First-principles data

MACE-MPA-0 (machine-learned potential) run on rhombohedral Mn7 Zr6 in R-3m finished: B0 = 96 GPa
r²SCAN+rVV10 run on MgAuF5 in P-1, In substituting for Mg, 1 in 4 finished: total spin moment ms of the cell = 1 μ_B, highest spin magnetic moment among all atomic sites = 0.587 μ_B
DFT (r2SCAN) run on orthorhombic Al5 Ga1 P3 Sb3 in Pmm2 finished: cell length a = 4.108 Å, b = 12.42 Å, unit-cell parameter c = 5.769 Å, D_calc = 3.740 g cm⁻³, mean nearest-neighbour (NN) spacing = 2.460 Å, average distance from Al to its 4 nearest neighbors = 2.506 Å
DFT-PBEsol run on orthorhombic Al1 Ga5 P6 in Pmm2, substitutional nitrogen impurity at the phosphorus site (NP) (site 1 of 4), 1 in 12 finished: calculated max. energy gap near EF = 0.575 eV, calculated HOMO-LUMO energy gap ΔEHL = 0.575 eV
vdW-DF2 run on cubic Ag1 Al1 Hf1 Pd1 in F-43m, substitutional lead impurity at the aluminum site (PbAl), 1 in 8 finished: electronic density of states near the Fermi level (within about 0.4 eV) = 0.381 states/eV per atom
vdW-DF-cx run on trigonal Cl6 Li2 Te1 in P-31m (remark: doubtful: it includes the strain energy of another functional's geometry) finished: enthalpy of formation = -1.3 eV per atom
DFT-PBEsol run on monoclinic Ba1 S4 Ti1 in C2/c, substitutional zirconium impurity at the titanium site (ZrTi), 1 in 8 finished: energy of substitution = -0.5 eV
DFT (r2SCAN) run on monoclinic C6 Hf2 Nb3 Ti1 (100) in C2/m, 14.3 Å film finished: calculated E_gap = 0.0 eV
TASK run on wolframite-type scandium tantalate in P2/c, substitutional lutetium impurity at the scandium site (LuSc), 1 in 4 finished: calculated max. energy gap near EF = 5.221 eV, calculated HOMO-LUMO energy gap ΔEHL = 5.221 eV
N12-SX run on In3Al2P3Sb2 in Cm finished: calculated E_gap = 0.4 eV
HISS run on tetragonal Au1 Ga1 Se2 (101) in I-42m, 10.3 Å film finished: electron affinity = 3.9 eV
vdW-DF-C09 run on rhombohedral Ag1 Pt4 (10-11) in R-3m, 9.5 Å film finished: electronic density of states near the Fermi level (within about 0.2 eV) = 1.374 states/eV per atom
DFT-PBEsol run on trigonal Bi1 Cl6 Cs1 Mn1 (11-20) in P312, 10.2 Å film finished: ionisation energy = 5.5 eV
DFT (r2SCAN) run on BaCdOPo in P63mc, neutral O vacancy, 32-atom cell finished: calculated max. energy gap near EF = 1.184 eV, calculated HOMO-LUMO energy gap ΔEHL = 1.184 eV
DFT (r2SCAN) run on rhombohedral Br5 Cu1 Li4 in R3m, substitutional chlorine impurity at the bromine site (ClBr) (site 3 of 5), 1 in 15 finished: cell length a = 4.076 Å, unit-cell parameter c = 50.12 Å, mean dopant–neighbour distance over the 4 closest atoms = 2.365 Å, ΔV_atom/V_atom = -1.358 %
DFT-PBEsol run on triclinic Ge7 Si5 Sn2 in P1, substitutional carbon impurity at the germanium site (CGe) (site 2 of 7), 1 in 14 finished: energy of substitution = 1.3 eV
vdW-DF2 run on orthorhombic magnesium orthogermanate (Mg2GeO4) in Fddd, (001) facet, 8.1 Å film finished: electron affinity = 4.3 eV
r²SCAN+rVV10 run on orthorhombic Ni1 O5 Ti2 (001) in Cmcm, 4.9 Å film finished: highest spin magnetic moment among all atomic sites = 1.663 μ_B
PET-OMAD-S (machine-learned potential) run on triclinic ordered Mg0.5Zn0.5Pb3S4 in P-1 finished: enthalpy of formation = -0.6 eV per atom
DFT (r2SCAN) run on tetragonal Sn2 Ta5 V1 in P-4m2, substitutional hafnium impurity at the vanadium site (Hf_V), 1 in 4 finished: electronic density of states near the Fermi level (within about 0.4 eV) = 0.980 states/eV per atom
DFT (r2SCAN) run on tetragonal Nb1 Ni2 Zn3 (110) in P4/mmm, 8.1 Å film finished: WF = 4.5 eV
DFT-PBEsol run on ordered HfPtS1.5Se2.5, substitutional bromine impurity at the sulfur site (BrS) (site 1 of 3) in a sheet, 1 in 9 finished: WF = 5.1 eV
DFT-PBEsol run on hexagonal Hf1 Po1 in P6_3/mmc, neutral polonium vacancy (VPo), 36-atom cell finished: electronic density of states near the Fermi level (within about 0.4 eV) = 0.535 states/eV per atom
optB88-vdW run on tetragonal Pd1 Sr1 Te1 (110) in I4_1md, 18.8 Å film (remark: doubtful: it includes the strain energy of another functional's geometry) finished: surface energy σ = 0.6 J m⁻²
DFT-PBEsol run on monoclinic Ga1 In2 P3 in P2_1, neutral phosphorus vacancy (VP) (next to 1 Ga and 3 In), 24-atom cell, from the pure elements finished: formation energy E_f = 2.5 eV
SOGGA run on tetragonal Ca1 N1 O2 Ta1 in I4/mcm, substitutional molybdenum impurity at the tantalum site (MoTa), 1 in 8 finished: total spin moment ms of the cell = 1.001 μ_B, highest spin magnetic moment among all atomic sites = 0.746 μ_B
GAM run on tetragonal Mn3 Si4 in I4/mmm, substitutional indium impurity at the silicon site (InSi) (next to 8 Mn and 6 Si), 1 in 20 finished: electronic density of states near the Fermi level (within about 0.4 eV) = 0.500 states/eV per atom, spin polarization near the Fermi level = -30.02 %, total spin moment ms of the cell = 5.154 μ_B, highest spin magnetic moment among all atomic sites = 1.428 μ_B
WC run on Ca2Fe2Ge2N in C2/m finished: electronic density of states near the Fermi level (within about 0.2 eV) = 0.466 states/eV per atom
r²SCAN+D3(BJ)+SOC run on monoclinic Ag1 Pd3 Zn1 in C2/m, substitutional gold impurity at the silver site (AuAg), 1 in 6 finished: electronic density of states near the Fermi level (within about 0.4 eV) = 0.401 states/eV per atom
DFT (r2SCAN) run on cubic Hf1 Pd1 Rh1 Sn1 in F-43m, neutral hafnium vacancy (VHf), 32-atom cell finished: electronic density of states near the Fermi level (within about 0.4 eV) = 0.572 states/eV per atom
LDA (VWN) run on tetragonal Ni1 Rh2 Ta1 (100) in I4/mmm, 7.7 Å film finished: calculated E_gap = 0.0 eV
DFT-PBEsol run on SrAgO2 in P4/mmm, neutral H interstitial, 32-atom cell, from the pure elements (remark: doubtful) finished: formation energy E_f = -0.8 eV